Calculated properties

Y3AlN2(0001) slab (space group P63/mmc) | r2SCAN+rVV10 | surface energy σ: 1.71 J m-2
Ca3Ga2N4 (space group C2/c), (001) surface | r2SCAN meta-GGA | surface energy σ: 1.20 J m-2
La3SiBr3 (space group I4132), (310) surface | r2SCAN meta-GGA | surface energy σ: 0.50 J m-2
Zn3MoN4 (space group Pmn21), (120) surface | r2SCAN meta-GGA | surface energy σ: 1.06 J m-2
Fe6CoSi(103) slab (space group P4/mmm) | r2SCAN meta-GGA | surface energy σ: 2.54 J m-2
CuCdAlTe3(011) slab (space group C2221) | r2SCAN+rVV10 | surface energy σ: 0.46 J m-2
Nb3WSe8 (space group P63/mmc), (0001) surface | r2SCAN+rVV10 | surface energy σ: 0.21 J m-2
LiNi3Ga4(211) slab (space group Im-3m), ISPIN = 1 | r2SCAN meta-GGA | surface energy σ: 1.00 J m-2
CoNi3Si4 (space group P21/m), (011) surface, no spin | RPBE | surface energy σ: 1.64 J m-2
RaCrO4 (space group I41/a), (213) surface, no spin | r2SCAN meta-GGA | surface energy σ: 0.42 J m-2
Ba2RhAg(0001) slab (space group P63/mmc) | r2SCAN+rVV10 | surface energy σ: 0.28 J m-2
CaO3(100) slab (space group Aea2) | r2SCAN meta-GGA | surface energy σ: 0.64 J m-2
MgCdGe2P4(102) slab (space group I-4) | r2SCAN+rVV10 | surface energy σ: 0.93 J m-2
D024 HfPt3(10-10) slab | r2SCAN meta-GGA | surface energy σ: 2.20 J m-2
RbPt2S3 (space group R-3m), (0001) surface | r2SCAN meta-GGA | surface energy σ: 0.16 J m-2
ZrTi2O (space group Cmmm), (010) surface | r2SCAN+rVV10 | surface energy σ: 2.60 J m-2